First-principles data

BiCoTa3 (P21/m, monoclinic) (on the lattice of Zr3CoBi) was studied in HSE, where its computed band gap equals 0.0 eV.

Within mBEEF, tungsten dioxydibromide (WO2Br2) (P4/mmm, tetragonal) is found to have a computed band gap of 0.4 eV.

Within r2SCAN+rVV10, rhombohedral graphite (carbon) (R-3m, rhombohedral) (+2% uniaxial strain along [0001]) is found to have a computed band gap of 0.0 eV. In the lab, unstrained C (diamond, Fd-3m) shows a band gap of 5.5 eV (bulk).

Within AM05, InSbO2 (R-3m, rhombohedral) is found to have a computed band gap of 0.0 eV.

Within GGA-PBEsol, Al4B3As7 (Imm2, orthorhombic) is found to have a computed band gap of 0.6 eV.

Within PBEsol+DMFT, PtNbSe2Te2 (P-3m1, trigonal) is found to have a computed band gap of 0.0 eV.

Within LDA, NiRbCsH4 (I-4m2, tetragonal) (on the lattice of CsRbPdH4) is found to have a computed band gap of 1.1 eV.

Zr2Lu2S7 (Fd-3m, cubic) was studied in HSE, where its computed band gap equals 1.3 eV.

Sn3Pb3Cd2S8 (Pmm2, orthorhombic) (+0.5% uniaxial strain along [100]) was studied in optB88-vdW, where its computed band gap equals 0.0 eV.

C7H7NO3Te (P-1, triclinic) was studied in N12, where its computed band gap equals 1.5 eV.

Mg2Si (Pnma) (at 8 GPa) was studied in HSE, where its computed band gap equals 0.0 eV. Measurements on Mg2Si (antifluorite, Fm-3m) at ambient pressure find a band gap of 0.77 eV (0 K).

Within r2SCAN+D3(BJ)-ATM, C4H6N2Se4 (P-1, triclinic) (at 1 GPa) is found to have a computed band gap of 0.8 eV.